DFT results

crystal & system & method & remark & effective charge of a metal atom over its polar displacement [e] \\
\hline
an SnS-type monolayer of SnSiTe2 (Si and Te above, Sn and Te below) & relaxed from a polar start & DFT-PBEsol & not checked against measurements; another form is lower than the polar one & 6.5 \\
an SnS-type monolayer of PbSnSSe (Sn and S above, Pb and Se below) & relaxed from a polar start & DFT (LDA) & not checked against measurements & 4.7 \\